Computed values

formula, case, method, remark, result
amorphous WO3 with 4.1 OH per nm² (a model of tungsten's native oxide), "reaction [C4H12NSi]H* + Ru(EtCp)2 → [C4H12NSi]Ru(EtCp)* + EtCpH (Ru(EtCp)2 = bis(ethylcyclopentadienyl)ruthenium) at a full inhibitor layer of bis(dimethylamino)dimethylsilane (bound by SiMe2(NMe2)2 + 2 H* → SiC4H13N* + C2H7N; 2.0 per nm²), 1.46 nm² cell, gas at 10 Pa", transition-state theory on HSE06-D3(BJ)//r2SCAN+rVV10, "not checked against measurements; a structure isn't fully relaxed; from a constrained structure, not a true saddle; one patch of a glass that a learned potential made; the final products' energy is unknown; with estimated vibrations", "log10 of the net rate per site in s⁻¹, ignoring competing reactions (150 °C) -52.2; log10 of the net rate per site in s⁻¹, ignoring competing reactions (250 °C) -42.4; log10 of the net rate per site in s⁻¹, ignoring competing reactions (350 °C) -35.8"
"dehydrated surface of amorphous SiO2 bearing strained, exposed Si centers and 1.4 free OH groups per square nanometer", "reaction Ge2H6 → GeH3* + GeH3* (opening one of the surface's Si-O bonds), 1.45 nm² cell, gas at 10 Pa", transition-state theory on r2SCAN+rVV10, "this method missed its lab check on sticking probabilities; one patch of a glass that a learned potential made; the product can fall back, so it assumes a further step that takes 1 s; the slab has a lower form; with estimated vibrations", "log10 of the net rate per site in s⁻¹, ignoring competing reactions (150 °C) -11.0; log10 of the net rate per site in s⁻¹, ignoring competing reactions (250 °C) -9.1; log10 of the net rate per site in s⁻¹, ignoring competing reactions (350 °C) -9.1; log10 of the net rate per site in s⁻¹, ignoring competing reactions (450 °C) -9.6"
bare (110) face of tungsten, "reaction Mo(CO)6 → Mo(CO)5* + CO* at a full inhibitor layer of 1-hexyne (bound by BuCCH → C6H9* + ½ H2; 5.4 per nm²), less one molecule per cell,, 1.48 nm² cell, gas at 10 Pa", transition-state theory on rev-vdW-DF2//r2SCAN+rVV10, "not checked against measurements; a structure isn't fully relaxed; an upper limit; from a constrained structure, not a true saddle; its electronic state is in doubt; other bonds change too; the final products' energy is unknown; the top may be a constrained point on the way into the layer; the true top may be higher; with estimated vibrations", "log10 of the net rate per site in s⁻¹, ignoring competing reactions (150 °C) -23.1; log10 of the net rate per site in s⁻¹, ignoring competing reactions (250 °C) -19.2; log10 of the net rate per site in s⁻¹, ignoring competing reactions (350 °C) -16.5"
bare (110) face of molybdenum, "reaction C5H7O2* + H2O → Hacac + OH* at a full inhibitor layer of acetylacetone (enol) (bound by Hacac → C5H7O2* + ½ H2; 3.3 per nm²), 1.54 nm² cell, gas at 10 Pa", transition-state theory on optB88-vdW//r2SCAN+rVV10, r2SCAN+rVV10 missed its lab check on layers' densities and losses; a higher saddle may lie on the way; includes a rearrangement of the surface; the loss may only thin the layer; the reference surface relaxed to a lower form; with estimated vibrations, "log10 of the net rate per site in s⁻¹, ignoring competing reactions (150 °C) -10.9; log10 of the net rate per site in s⁻¹, ignoring competing reactions (250 °C) -7.2; log10 of the net rate per site in s⁻¹, ignoring competing reactions (350 °C) -4.8; log10 of the net rate per site in s⁻¹, ignoring competing reactions (450 °C) -3.2"
bare TiN(100) slab, "reaction [C5H7O2]* + MoCp2H2 → H* + [C5H7O2]MoH(C5H5)2* (MoCp2H2 = bis(cyclopentadienyl)dihydridomolybdenum) at a full inhibitor layer of acetylacetone (enol) (bound by Hacac → C5H7O2* + ½ H2; 3.4 per nm²), less one molecule per cell,, 1.78 nm² cell, gas at 10 Pa", transition-state theory on optB88-vdW//r2SCAN+rVV10, "not checked against measurements; a spectator ligand has slipped on or left its metal; from a constrained structure, not a true saddle; the constraint may raise the top; the product can fall back, so it assumes a further step that takes 1 s; with estimated vibrations", "log10 of the net rate per site in s⁻¹, ignoring competing reactions (150 °C) -39.9; log10 of the net rate per site in s⁻¹, ignoring competing reactions (250 °C) -34.9; log10 of the net rate per site in s⁻¹, ignoring competing reactions (350 °C) -31.5"
bare (0001) face of ruthenium, "reaction Hf(NMe2)4 → C8H23HfN4* + H* (by C-H scission; Hf(NMe2)4 = tetrakis(dimethylamido)hafnium) at a full inhibitor layer of 1,2,4-triazole (bound by triazole → C2H3N3*; 3.8 per nm²), less one molecule per cell,, 1.57 nm² cell, gas at 10 Pa", transition-state theory on r2SCAN+rVV10, not checked against measurements; an unconfirmed saddle; assumes that the H is carried off; with estimated vibrations, "log10 of the net rate per site in s⁻¹, ignoring competing reactions (150 °C) 2.2; log10 of the net rate per site in s⁻¹, ignoring competing reactions (250 °C) 0.5; log10 of the net rate per site in s⁻¹, ignoring competing reactions (350 °C) -0.6"
amorphous HfO2 film surface with an areal OH density of 6.7/nm², "reaction Hf(NMe2)4 → HfC8H24N4(H)* (in which the surface's O-H bond parts, with what it took from the surface in brackets; Hf(NMe2)4 = tetrakis(dimethylamido)hafnium) at a full inhibitor layer of pivalic acid (bound by tBuCOOH + OH* → C5H9O2* + H2O; 3.3 per nm²), 1.19 nm² cell, gas at 10 Pa", transition-state theory on optB88-vdW//r2SCAN+rVV10, "not checked against measurements; a product has no bond to the surface, and might desorb; an unconfirmed saddle; one patch of a glass that a learned potential made; the product can fall back, so it assumes a further step that takes 1 s; with estimated vibrations", "log10 of the net rate per site in s⁻¹, ignoring competing reactions (150 °C) -25.6; log10 of the net rate per site in s⁻¹, ignoring competing reactions (250 °C) -24.7; log10 of the net rate per site in s⁻¹, ignoring competing reactions (350 °C) -24.0"
"amorphous Si3N4 film surface with NH2 and NH site densities of 4.3 and 4.3 nm⁻², respectively", "reaction RuO4 → RuO4* (in which the surface's Si-N bond parts) at a full inhibitor layer of acetylacetone (enol) (bound by Hacac + NH2* → C5H7O2* + NH3; 3.4 per nm²), 1.16 nm² cell, gas at 10 Pa", transition-state theory on HSE06-D3(BJ)//r2SCAN+rVV10, "not checked against measurements; from a constrained structure, not a true saddle; its edge-sharing tetrahedra may be unusually reactive; one patch of a glass that a learned potential made; the final products' energy is unknown; the slab has a lower form; with estimated vibrations", "log10 of the net rate per site in s⁻¹, ignoring competing reactions (150 °C) -24.2; log10 of the net rate per site in s⁻¹, ignoring competing reactions (250 °C) -19.4; log10 of the net rate per site in s⁻¹, ignoring competing reactions (350 °C) -16.1"
amorphous Al2O3 with 7.2 OH per nm², "reaction O-[C3H9Si]* + GaCl3 → O-GaCl2* + [C3H9Si]Cl at a full inhibitor layer of (dimethylamino)trimethylsilane (bound by SiMe3(NMe2) + H* → SiC3H9* + C2H7N; 2.7 per nm²), less one molecule per cell,, 1.11 nm² cell, gas at 10 Pa", transition-state theory on ωB97M-V//r2SCAN+rVV10, not checked against measurements; one patch of a glass that a learned potential made; the slab has a lower form; with estimated vibrations, "log10 of the net rate per site in s⁻¹, ignoring competing reactions (150 °C) -11.0; log10 of the net rate per site in s⁻¹, ignoring competing reactions (250 °C) -6.4; log10 of the net rate per site in s⁻¹, ignoring competing reactions (350 °C) -3.3"